1. LiCsCN2 (P2/c), V(N), at the defect's most favorable μ limit: r²SCAN with HSE06 band edges E_form (EF at midgap) 0.56 eV
2. ZnSb2O6 (P42/mnm), F(O), 8j site at (0.3, 0.3, 0.33), most favorable growth conditions for the defect: r²SCAN with HSE06 band edges E_form (EF at midgap) -0.66 eV
3. Ca3SeS2 (P-3m1), V(S), at the defect's most favorable μ limit: r²SCAN with HSE06 band edges (remark: further charges may be stable) E_form (EF at midgap) -0.46 eV
4. Na2Te2O5 (C2/c), F(O), 8f site at (0.15, 0.5, 0.25), most favorable growth conditions for the defect: r²SCAN with HSE06 band edges E_form (EF at midgap) 0.94 eV